When trigonal Ho$_2$O$_2$Se (01$\bar{1}$1) with a L10 NbIr (100) overlayer is calculated with r2SCAN+rVV10 (remark: this method failed a lab check: work of separation), the work of separation (WoS) is 2.03 J/m². We ran r2SCAN+rVV10 on monoclinic As$_2$S$_3$ (010) with a bcc Cr (110) overlayer (remark: this method failed a lab check: work of separation) and found that its work of separation (WoS) is 2.46 J/m².